Simulation summary

Compound  Space group  Case  Functional  Remark  Result
one Mg atom on a free-standing graphene membrane with an O-substituted one-ring nanopore (6 C atoms missing, 6 rim atoms replaced by O)  -  relaxed adsorbed position, 66 atoms per periodic cell of the sheet  r2SCAN+rVV10  -  work function (on the atom's side) 4.01 eV
B-Nb2O5  -  Sn substitutional on Nb (SnNb), chemical potentials referenced to the elemental phases  rev-vdW-DF2 with HSE06 band edges  not checked against measurements  formation energy with Fermi level in mid gap 4.96 eV; most stable charge with Fermi level in mid gap -1 e
4H-SiC  -  B interstitial (B_i), in the most stable geometry along its diffusion pathway  HSE06 hybrid DFT  a rival form or path lies close; not checked against measurements  relaxation volume (charge +3, Fermi level at the valence band top) 1.3 Å³; relaxation volume (charge +3, Fermi level at the conduction band bottom) 2.5 Å³
β-Ga2O3  C2/m  missing Ga atom (VGa), defect charge 0, S = 1/2, Ga position (4 × O, d_avg = 1.84 Å), ~C1 point symmetry  PBEsol on HSE06 geometries  this charge is never the stable one  net spin on all the Ga atoms 0.00 electrons; net spin on all the O atoms 1.00 electrons
V_O in amorphous In-Ga-Zn-O (In:Ga:Zn = 5:1:6 at. ratio)  -  N = 162 atoms, sample 5  HSE06 + transition-state theory with r2SCAN prefactors  a learned potential made the glass; not checked against measurements  activation energy of the defect's diffusivity (charge +2, 100 to 400 °C) 1.06 eV; log10 of the diffusivity's Arrhenius prefactor in cm²/s (charge +2, 100 to 400 °C) -1.2
organosilicate glass (SiCOH) with two methyl groups to three Si (modelled as Si27C18O45H54)  -  reaction Si-CH3 + HCl → Si-Cl + CH4 of one molecule with one Si-CH3 bond, at one 1.84 Å bond picked as typical, with the attacked Si bonded to 3 O and 1 C, and the leaving C to 3 H and 1 Si at angles of 107°, 112° and 113° to the bond  r2SCAN+rVV10  barely checked against measurements; the glass is a bond-switching model; probably about 0.2 eV too low, to judge by coupled cluster on molecules  transition-state energy (relative to the free gas and the empty glass) 1.60 eV; activation barrier (from the molecule's lowest state beside the bond) 1.61 eV
decomposition of adsorbed (CH3)2NNH2 to adsorbed N(CH3)2 and adsorbed NH2 on the Mo(110) surface  -  -  rev-vdW-DF2  -  N-N distance in the transition state (breaking bond) 1.84 Å; magnitude of the transition state's imaginary frequency (rigid slab) 510 cm-1; net Bader charge on the adsorbate in the transition state -0.24 e; zero-point correction to the forward barrier -0.11 eV
gas-phase reaction BiH2(OiPr) → BiH + iPrOH  -  -  transition-state theory on PBE0-D3(BJ)  not checked against measurements; the products need a change of spin  log10 of the high-pressure rate constant in s⁻¹ (200 °C) -2.7; log10 of the high-pressure rate constant in s⁻¹ (300 °C) 0.1; log10 of the high-pressure rate constant in s⁻¹ (400 °C) 2.1
gas-phase reaction MnCl(CO)5 → Mn(CO)5 + Cl  -  -  PBE0-D3(BJ)  -  Mn-Cl distance to the leaving ligand in the reactant 2.352 Å; total Wiberg-Mayer bond order to the leaving ligand 0.40; relaxed force constant of the bond that breaks 160 N/m; Bader charge on the leaving ligand in the reactant -0.58 e; electronic dissociation energy to unrelaxed fragments 313 kJ/mol
the gas-phase dissociation HfOF⁻ → HfF⁻ + O  -  -  ωB97M-V//ωB97X-D3(BJ)  not checked against measurements  dissociation energy at 0 K 8.97 eV
electron-attachment-induced fragmentation of vapor-phase TiF(NH2) into Ti(NH2)⁻ and neutral F  -  -  B2GP-PLYP-D3(BJ)//ωB97X-D3(BJ)  not checked against measurements  thermochemical threshold energy at 0 K 5.84 eV
amorphous In-Ga-Zn oxide (In:Ga:Zn = 2:1:2)  -  O atom (bonded to 4 In; 2.96 Å from the defect) at interstitial H (charge -1; as a hydroxyl; nearest metals Ga at 2.3 Å, In at 2.4 Å, Zn at 2.7 Å, In at 2.7 Å and Zn at 2.8 Å)  HSE06 on r2SCAN geometries  such values missed their lab check; a learned potential made the glass; it may ionize in a larger cell; metals trap two of the electrons, and in HSE06 such forms are almost never as stable as charge +1  quadrupole coupling C_Q of ¹⁷O -0.92 MHz
Pt(MeCp)Me3 adsorbed on amorphous HfO2 with 6.7 OH per nm²  -  molecularly adsorbed at 0.84 per nm²  RPBE-D3//r2SCAN+rVV10  not checked against measurements; one small patch, and a learned potential made the glass  adsorption energy (negative if bound) -1.11 eV
gas-phase dissociative electron attachment e⁻ + Ru(C4H6)(CO) → Ru(CO)⁻ + 1,3-C4H6  -  ligand: butadiene  B2GP-PLYP-D3(BJ)//ωB97X-D3(BJ)  not checked against measurements; spin-contaminated  thermochemical threshold energy at 0 K 1.76 eV
Y-substituted Pbca ZrO2 (antipolar orthorhombic), Y/(all cations) = 6.25%, compensating O vacancy site fraction = 1.56%  -  in-plane lattice fixed to the polar phase's (001) plane at +1% biaxial strain, most stable orientation of this phase, one Zr30Y2O63 special quasirandom structure  DFT-LDA  not checked against measurements  shortest edge of the pseudocubic cell 4.969 Å; middle edge of the pseudocubic cell 5.082 Å; longest edge of the pseudocubic cell 5.273 Å
pristine TiN(100)  -  pyridine adsorbed, 1.16 nm² supercell  transition-state theory on rev-vdW-DF2//r2SCAN+rVV10  not checked against measurements  Arrhenius activation energy of molecular desorption (250 °C) 0.90 eV; log10 of the rate constant of molecular desorption in s⁻¹ (150 °C) 7.4; log10 of the rate constant of molecular desorption in s⁻¹ (250 °C) 9.5; log10 of the rate constant of molecular desorption in s⁻¹ (350 °C) 10.9; log10 of the rate constant of molecular desorption in s⁻¹ (450 °C) 11.8
I2 on tetragonal MoSi2(112) with Si termination  -  -  optB88-vdW//rev-vdW-DF2  the same calculation in rev-vdW-DF2 missed its lab check  adsorption energy (negative if bound) -1.30 eV; formation energy (against HI(g) and H2(g)) -1.34 eV
Kr + Rb system (two neutral atoms in free space)  -  lowest-energy state found, with respect to the isolated atoms  scalar-relativistic LDA  not checked against measurements  interaction energy (0.3 Å apart) 8479.0 eV; interaction energy (0.35 Å apart) 5732.7 eV; interaction energy (0.4 Å apart) 3968.5 eV; interaction energy (0.45 Å apart) 2856.3 eV; interaction energy (0.5 Å apart) 2133.7 eV; interaction energy (0.6 Å apart) 1157.6 eV
Si(111) covered by 1 ML Br (one per top Si atom)  -  etch step (*Si)2SiBr2 + HBr(g) → (*Si)SiBr3 + *SiH (HBr breaking the Si-Si back bond; once the site has reacted with 1 HBr), 1.15 nm² surface cell  r2SCAN+rVV10  not checked against measurements; includes the strain of a crowded layer; other bonds change too  reaction energy (from the separated reactants to the product) -1.65 eV
glassy InGaZnO4  -  O vacancy (charge +1; the missing O was bonded to 1 In, 1 Ga and 1 Zn; nearest metals Zn at 1.9 Å, Ga at 2.0 Å, In at 2.6 Å, Ga at 2.6 Å and In at 2.9 Å)  HSE06 on r2SCAN geometries  not checked against measurements; a learned potential made the glass; it may ionize in a larger cell; this form is never the stable one in HSE06  standard deviation of the whole ESR pattern from In, Ga and H hyperfine splittings 87.3 mT; standard deviation of the whole ESR pattern from In, Ga and H hyperfine splittings (without the nucleus that adds most) 20.1 mT; participation ratio of the spin (as a share of a cell of about 170 atoms) 0.034
threefold-coordinated Si atom with one dangling bond and three N neighbours, near the interface between Si3N4 and the polar faces of GaN  -  5.1 Å into the amorphous Si3N4 from interface 2, the N face, (000-1), of GaN against Si3N4, Fermi level at the VBM of GaN, against H2 molecules  HISS  one site in one model; not checked against measurements  formation energy from the H-passivated site (charge +1) -0.09 eV; formation energy from the H-passivated site (charge 0) 1.83 eV; formation energy from the H-passivated site (charge -1) 5.31 eV
aqueous Si(OH)3-OSiH3 + H2F3⁻ reaction (Si–O cleavage, SiO2 cluster model)  -  associative alternative to the lowest reaction path identified, at 1 M etchant with 3 more explicit waters  ωB97M-V/C-PCM//B3LYP-D4  this method missed its lab check  Gibbs energy barrier at 25 °C (largest rise from the reactants or any minimum reached first) 59.5 kJ/mol
reaction GeH2(NH3)(g) → GeH2(g) + NH3(g)  -  -  B2GP-PLYP-D3(BJ)//ωB97X-D3(BJ)  not checked against measurements  bond dissociation energy at 0 K 0.91 eV
aqueous oxidation of the Si-H bond of Si-H on the dimer of a nine-atom cage cut from Si(100) and capped with H (a cluster model of silicon) by HO2⁻  -  stepwise oxidative pathway, 1 M etchant, 3 added explicit waters  LC-ωPBE-D3(BJ)/SMD//B3LYP-D4  this method missed its lab check; the change with temperature is unreliable  log10 of the Eyring rate per bond in s⁻¹ (80 °C, 1 mol/L of etchant) -5.5